DFT results

With r2SCAN+rVV10 with HSE06 band edges, we obtain for LiGaO₂(010) (β-NaFeO2 structure) covered by Co(0001) an Ec − EF at the interface of 1.48 eV. With r2SCAN with HSE06 band edges, we obtain for ZrRu on AlAs(001) (remark: this method failed its lab check) an Ec − EF at the interface of 0.74 eV and an EF − Ev at the interface of 1.26 eV. Calculations on orthorhombic TiB(001)/tetragonal AcOBr(001) with r2SCAN+rVV10 with HSE06 band edges (remark: this method failed a lab check: a barrier's change between two metals on one substrate) yield an Ec − EF at the interface of 0.95 eV and an EF − Ev at the interface of 4.24 eV. Calculations on amorphous Mg0.8Sc0.2O0.94N0.1 on InAs with r2SCAN with hybrid band edges (remark: a learned potential made the glass; this method failed its lab check) yield a band offset CBM(Mg₀.₈Sc₀.₂O₀.₉₄N₀.₁) − CBM(InAs) of 2.784 eV and a band offset VBM(InAs) − VBM(Mg₀.₈Sc₀.₂O₀.₉₄N₀.₁) of 1.686 eV. Calculations on Se substituting for Si at the MoSi₂(110)/Si(001) interface (1.12×10¹⁴ per cm²) with r2SCAN (remark: an idealized interface; this method failed its lab check) yield an n-type SBH of 0.26 eV and a Schottky barrier height to p-type material, φBp of 0.52 eV. With r2SCAN+rVV10 with HSE06 band edges, we obtain for cubic ScPt(110)/tetragonal InGaSb₂(100) [zincblende (110)] (remark: this method failed a lab check: a barrier's change between two metals on one substrate) an Ec − EF at the interface of 0.17 eV and an EF − Ev at the interface of -0.06 eV. With r2SCAN with HSE06 band edges, we obtain for MgRh/ZnO(0001̄) (remark: this method failed its lab check) an Ec − EF at the interface of 0.20 eV and an EF − Ev at the interface of 2.30 eV. Calculations on Pm-3m HoHg(110) on F-43m ErNiSb(110) with r2SCAN+rVV10 with HSE06 band edges (remark: this method failed a lab check: a barrier's change between two metals on one substrate; 4f levels left out) yield an Ec − EF at the interface of 0.13 eV and an EF − Ev at the interface of 0.27 eV. Calculations on Zr₅Si₃/Ge(110) with r2SCAN with HSE06 band edges yield an Ec − EF at the interface of 0.49 eV and an EF − Ev at the interface of 0.16 eV. With r2SCAN+rVV10 with HSE06 band edges, we obtain for orthorhombic NiSb₂(101)/rhombohedral TeO₃(123̄2) (remark: this method failed a lab check: a barrier's change between two metals on one substrate) an Ec − EF at the interface of -0.16 eV and an EF − Ev at the interface of 3.30 eV. With r2SCAN+rVV10 with HSE06 band edges, we obtain for CoAl(110) on TiO2-ended SrTiO3(001) (cubic perovskite structure) an Ec − EF at the interface of 0.16 eV. With r2SCAN+rVV10 with HSE06 band edges, we obtain for P21/c MoO2(010) on C2/m In2Ge2O7(110) (remark: this method failed a lab check: a barrier's change between two metals on one substrate) an Ec − EF at the interface of 0.07 eV and an EF − Ev at the interface of 3.80 eV. Calculations on P4/mmm CoPt(001) on P-4m2 AlInP2(001) [zincblende (100)] with r2SCAN+rVV10 with HSE06 band edges (remark: this method failed a lab check: a barrier's change between two metals on one substrate) yield an Ec − EF at the interface of 0.93 eV and an EF − Ev at the interface of 1.25 eV. Calculations on Pbcn V2C(110) on P-4m2 InGaP2(100) [zincblende (110)] with r2SCAN+rVV10 with HSE06 band edges (remark: this method failed a lab check: a barrier's change between two metals on one substrate) yield an Ec − EF at the interface of 1.00 eV and an EF − Ev at the interface of 0.78 eV. Calculations on Nb3Ir on Ga2AsSb(110) with r2SCAN with HSE06 band edges (remark: this method failed its lab check) yield an Ec − EF at the interface of 0.10 eV and an EF − Ev at the interface of 0.31 eV. Calculations on tetragonal TaP(001)/rhombohedral ZnSnF₆(011̄2) with r2SCAN+rVV10 with HSE06 band edges (remark: this method failed a lab check: a barrier's change between two metals on one substrate) yield an Ec − EF at the interface of 0.71 eV and an EF − Ev at the interface of 5.61 eV.